DFT results

According to DFT (r2SCAN), Zr₂Pt₉In in P4/mmm has a volume-normalized absorption cross section of a small nanosphere in water (400–700 nm) of 8.3 μm²/μm³ and a volume-normalized absorption cross section of a small nanosphere in water (700–1350 nm) of 2.3 μm²/μm³.

At the DFT (r2SCAN) level, ZrMnNi₆ in P4/mmm shows a volume-normalized absorption cross section of a small nanosphere in water (400–700 nm) of 9.9 μm²/μm³ and a volume-normalized absorption cross section of a small nanosphere in water (700–1350 nm) of 3.3 μm²/μm³.

At the DFT (r2SCAN) level, TiVIr₂ in P4/mmm shows a volume-normalized absorption cross section of a small nanosphere in water (400–700 nm) of 7.8 μm²/μm³ and a volume-normalized absorption cross section of a small nanosphere in water (700–1350 nm) of 4.7 μm²/μm³.

According to DFT (r2SCAN), Mn₃Rh₄Ge in I4/mmm has a volume-normalized absorption cross section of a small nanosphere in water (400–700 nm) of 14 μm²/μm³ and a volume-normalized absorption cross section of a small nanosphere in water (700–1350 nm) of 5.0 μm²/μm³.